First-principles data

| Formula | Space group | experiment | Method | E_f [eV atom⁻¹] |
|---|---|---|---|---|
| Hf₂SnO₅ | Pca2₁ | - | r²SCAN | -3.17 |
| Mg₁₁GaSe₈S₄ | P1 | - | HSEsol | -1.35 |
| Ba7In4HfNb4O24 | R3m | - | r²SCAN | -2.92 |
| Ti₃BeGe₄Sb₂ | P4/nmm | - | r²SCAN | -0.40 |
| LiFe₄B₄ | P4₂/n | - | r²SCAN | -0.12 |
| Co2Si | Pnma | formation enthalpy -27.6 kcal/mol, or -0.399 eV/atom (Co2Si type, orthorhombic) | r²SCAN | -0.32 |
| Al2TeO6 | P42/mnm | - | r²SCAN+rVV10 | -2.45 |
| NiHf₁₁O₂₄ | P2 | - | r²SCAN | -3.50 |